Calculated properties

HSE06 predicts that La2InCd in P4/mmm has a formation energy of -0.51 eV/atom.

r2SCAN gives Cs$_2$RbI$_3$ in No. 164 a formation energy of -1.88 eV/atom.

SOGGA gives Mg2ZrO4 in Pbam a formation energy of -2.95 eV/atom.

PBEsol gives TaAuZn$_2$ in No. 225 a formation energy of 0.14 eV/atom.

r2SCAN gives K$_4$CdP$_2$ in No. 166 (remark: doubtful: it includes the strain energy of another functional's geometry) a formation energy of -0.48 eV/atom.

SevenNet-0 (machine-learned potential) predicts that sodium bismuth titanate (NaBiTi$_2$O$_6$) in No. 146 has a formation energy of -2.47 eV/atom.

PBEsol predicts that B$_5$N$_4$Sb in No. 44 has a formation energy of -0.35 eV/atom.

WC predicts that dihafnium nitride (Hf$_2$N) in No. 141 (remark: doubtful: it includes the strain energy of another functional's geometry) has a formation energy of -1.31 eV/atom.

PET-OMAD-S+D3(BJ) (machine-learned potential) gives Li$_2$HfI$_6$ in No. 148 a formation energy of -1.40 eV/atom.

RPA@r2SCAN predicts that KLiTe in No. 187 has a formation energy of -1.20 eV/atom.

TM gives W$_2$RuNi in No. 123 a formation energy of 0.03 eV/atom.

optB86b-vdW gives SrIn$_2$S$_2$Se$_2$ in No. 66 (remark: doubtful: it includes the strain energy of another functional's geometry) a formation energy of -1.09 eV/atom.

PBEsol gives Li2HgSnTe4 in I-42m, #121 a formation energy of -0.45 eV/atom.

vdW-DF3-opt1 gives Hg$_8$S$_6$TeSe in No. 6 a formation energy of -0.17 eV/atom.

PBEsol gives Pt$_5$AuIn$_2$ in No. 139 a formation energy of -0.35 eV/atom.

HSE06 gives Zn2HfO4 in C2/m a formation energy of -2.38 eV/atom.